MnCl₂ (101̄4), reaction Mn* + 2 Cl* + 2 CH3COOH(g) → Mn vacancy + Mn(CH3COO)2(g) + 2 HCl(g) at a top Mn atom (originally bonded to 5 Cl), 1.58 nm² cell | HSE06-D3(BJ)//r²SCAN+rVV10 (remark: r2SCAN+rVV10 missed its lab check on which materials etch) | overall reaction energy per atom removed 3.41 eV
adsorbate-free rutile-type SnO₂(110), reaction Sn* + 4 iPrOH(g) → Sn vacancy holding 4 H + Sn(OiPr)4(g) at a top Sn atom (originally bonded to 5 O), 1.29 nm² cell | ωB97M-V//r²SCAN+rVV10 (remark: r2SCAN+rVV10 missed its lab check on which materials etch; sensitive to the slab's thickness) | overall reaction energy per atom removed -0.63 eV
HfF₄ bulk (space group C2/c), etch reaction HfF4(s) + 2 H2O(g) → HfF2(OH)2(g) + 2 HF(g) | HSE06-D3(BJ)//r²SCAN+rVV10 (remark: only r2SCAN+rVV10 has a lab check's verdict) | overall reaction energy per atom removed 3.34 eV
HfOF₂ in amorphous form, reaction Hf* + 4 F* + 3 HI(g) → Hf vacancy + HfFI3(g) + 3 HF(g) at a top Hf atom (originally bonded to 6 F), 1.39 nm² cell | ωB97M-V//r²SCAN+rVV10 (remark: r2SCAN+rVV10 missed its lab check on which materials etch; one site of one small amorphous model) | overall reaction energy per atom removed 4.07 eV
LaCl₃ (101̄0), reaction La* + 3 Cl* + PEt3(g) → La vacancy + LaCl3(PEt3)(g) at a top La atom (originally bonded to 8 Cl), 1.96 nm² cell | ωB97M-V//r²SCAN+rVV10 (remark: not checked against measurements) | overall reaction energy per atom removed 4.08 eV
FeF₃ bulk (space group R-3c), etch reaction FeF3(s) + HCl(g) → FeF2Cl(g) + HF(g) | HSE06-D3(BJ)//r²SCAN+rVV10 (remark: only r2SCAN+rVV10 has a lab check's verdict) | overall reaction energy per atom removed 2.28 eV
ZnCl₂ bulk (space group Pna21), etch reaction ZnCl2(s) + Htfac(g) → ZnCl(tfac)(g) + HCl(g) (tfac = trifluoroacetylacetonate) | r²SCAN+rVV10 | overall reaction energy per atom removed 1.73 eV
SrF₂ bulk (space group Fm-3m), etch reaction SrF2(s) + 2 NH3(g) → SrF2(NH3)2(g) | HSE06-D3(BJ)//r²SCAN+rVV10 (remark: only r2SCAN+rVV10 has a lab check's verdict) | overall reaction energy per atom removed 2.94 eV
YF3(010), reaction Y* + 3 F* + 2 HCOOH(g) → Y vacancy + YF(HCOO)2(g) + 2 HF(g) at a top Y atom (originally bonded to 8 F), 1.66 nm² cell | r²SCAN+rVV10 (remark: this method missed its lab check on which materials etch) | overall reaction energy per atom removed 5.96 eV
CoCl₂ (101̄4), reaction Co* + 2 Cl* + Hdmae(g) → Co vacancy + CoCl(dmae)(g) + HCl(g) (dmae = 2-dimethylaminoethoxide) at a top Co atom (originally bonded to 5 Cl), 1.49 nm² cell | RPBE//r²SCAN+rVV10 (remark: r2SCAN+rVV10 missed its lab check on which materials etch; its electronic state is in doubt) | overall reaction energy per atom removed 1.05 eV
bulk ScF3 (space group Pm-3m), etch reaction ScF3(s) + NMe3(g) → ScF3(NMe3)(g) | HSE06-D3(BJ)//r²SCAN+rVV10 (remark: only r2SCAN+rVV10 has a lab check's verdict) | overall reaction energy per atom removed 2.06 eV
HfO₂(1̄11) (monoclinic, fluorinated surface, 18.3 F/nm²), reaction Hf* + 4 F* + 4 CH3SH(g) → Hf vacancy + Hf(SCH3)4(g) + 4 HF(g) at a top Hf atom (originally bonded to 6 F; already out on the surface, 6.3 Å from its lattice site), in a rebuilt form of the surface, 1.31 nm² cell | HSE06-D3(BJ)//r²SCAN+rVV10 (remark: r2SCAN+rVV10 missed its lab check on which materials etch; the surface has many rebuilt forms, and lower ones may exist; the surface is metastable, as it has a lower form) | overall reaction energy per atom removed 5.70 eV
MgF₂ (110), reaction Mg* + 2 F* + 2 CH3SH(g) → Mg vacancy + Mg(SCH3)2(g) + 2 HF(g) at a top Mg atom (originally bonded to 5 F), 1.58 nm² cell | RPBE//r²SCAN+rVV10 (remark: r2SCAN+rVV10 missed its lab check on which materials etch) | overall reaction energy per atom removed 5.73 eV
InF₃ bulk (space group R-3c), etch reaction InF3(s) + 2 iPrOH(g) → InF(OiPr)2(g) + 2 HF(g) | ωB97M-V//r²SCAN+rVV10 (remark: only r2SCAN+rVV10 has a lab check's verdict) | overall reaction energy per atom removed 3.97 eV
HfF₄ in amorphous form, reaction Hf* + 4 F* + 4 H2(g) → Hf vacancy + HfH4(g) + 4 HF(g) at a top Hf atom (originally bonded to 6 F), 1.39 nm² cell | RPBE//r²SCAN+rVV10 (remark: r2SCAN+rVV10 missed its lab check on which materials etch; one site of one small amorphous model) | overall reaction energy per atom removed 9.65 eV
fluorinated bixbyite Y2O3(111), with 3.1 F per nm², reaction Y* + 3 F* + 3 CH3OH(g) → Y vacancy + Y(OCH3)3(g) + 3 HF(g) at a top Y atom (originally bonded to 3 O and 3 F), 1.94 nm² cell | ωB97M-V//r²SCAN+rVV10 (remark: r2SCAN+rVV10 missed its lab check on which materials etch) | overall reaction energy per atom removed 10.74 eV